First-principles data

Calculations on interstitial indium near the interface between amorphous Al2O3 and the underlying amorphous InGaZn4O7 (4.5 Å into the amorphous Al2O3 from interface 2, bonded to 6 O at charge +3, bonded to 1 Al + 1 O at charge +1) with hybrid DFT (HSE06) (remark: one site in one model; this method missed its lab check) yield an isotropic In-115 hyperfine coupling constant of the atom with the largest spin density, charge state +2 of 12025.5 MHz. Calculations on an As vacancy near the interface of HfO2 on In-terminated InAs(001) (8.1 Å into the InAs from interface 1, the upper cation-terminated (001) face of InAs against HfO2, at a site bonded to 4 In) with hybrid DFT (HSE06) (remark: one site in one model; this method missed its lab check) yield an isotropic In-115 hyperfine coupling constant of the atom with the largest spin density, charge state 0 of 2474.4 MHz. Calculations on V_O near the interface of an amorphous Al2O3 layer on bixbyite In2O3(001) (7.2 Å into the bixbyite In2O3 from interface 2, at a site bonded to 4 In) with hybrid DFT (HSE06) (remark: one site in one model; this method missed its lab check) yield an isotropic In-115 hyperfine coupling constant of the atom with the largest spin density, charge state +1 of 792.8 MHz.